Simulation summary

Al$_{2}$In$_{2}$PSb$_{3}$ (P-4m2) | HSE06 | lowest optical phonon frequency at Γ (imaginary shown as negative): 50.10 cm-1
TaSe$_{2}$H (R3m) | PET-OMAD-S+D3(BJ) (machine-learned potential) | formation energy: -0.76 eV atom⁻¹